DFT results

- Al₃Rh₂Ni [No. 164], neutral Ni on the Rh site (Ni_Rh), 36-atom cell, from the pure elements: GGA-PBEsol ΔE_f 0.71 eV
- Ag₃Pt [No. 221], Ga on the Ag site (Ga_Ag), 1 in 24: HSE electronic density of states near the Fermi level (within about 0.4 eV) 0.198 states/eV per atom
- Zr3Co2In3 [P31m], neutral N interstitial, 24-atom cell, from the pure elements: r2SCAN+rVV10+SOC (remark: doubtful: it includes the strain energy of another functional's geometry) ΔE_f -2.01 eV
- V₃Ti₂C₄ [No. 12]: vdW-DF3-opt2 electronic density of states near the Fermi level (within about 0.4 eV) 0.436 states/eV per atom
- Co₃Rh₃Mo₂ [No. 187]: r²SCAN cell length a 5.316 Å, c lattice constant 4.246 Å
- NiPt₂Y₃ [No. 11], Sc on the Y site (Sc_Y) (next to 1 Ni and 6 Pt), 1 in 12: r²SCAN cell length a 5.503 Å, cell length b 4.377 Å, c lattice constant 10.66 Å, ⟨d⟩ from the doped site to its 7 NNs 2.868 Å, relative change in volume per atom -1.411 %
- WMo7 [R-3m]: GGA-PBEsol electronic density of states near the Fermi level (within about 0.4 eV) 0.657 states/eV per atom
- Pt₉VSc₂ [No. 123]: TASK (remark: doubtful) highest spin moment of any atom 1.795 μB
- PbFe2SnO6 [Pmn21]: GGA-PBEsol (remark: not the ground state) electronic density of states near the Fermi level (within about 0.4 eV) 0.568 states/eV per atom, spin polarisation near the Fermi level -54.08 %, highest spin moment of any atom 2.942 μB
- RhIr₂Fe [No. 139]: GGA-PBEsol net magnetic moment μ 0.71 Bohr magnetons per atom
- Pt₄Si [No. 129], neutral H interstitial (Hᵢ), 40-atom cell: r²SCAN electronic density of states near the Fermi level (within about 0.4 eV) 0.531 states/eV per atom
- UPAs(100) surface [No. 129], 3.8 Å film: MVS net magnetic moment μ 0.67 Bohr magnetons per atom
- Bi₂RhCa(100) surface [No. 129], 9.0 Å film: HSE WF 3.79 eV
- cubic PdRb₂I₆: HSEsol theoretical E_g (direct) 0.527 eV
- CaSb₂O₄ [No. 12]: r²SCAN (remark: doubtful: it relaxed to a cell whose proportions differ from the given one's by over 8%) formation energy per atom -1.96 eV atom⁻¹
- ZnNa₂GeO₄ [No. 7], S on the O site (S_O) (site 1 of 4), 1 in 16: HSE theoretical largest energy gap near the Fermi level 3.942 eV, theoretical ε(lowest unoccupied) − ε(highest occupied) 3.942 eV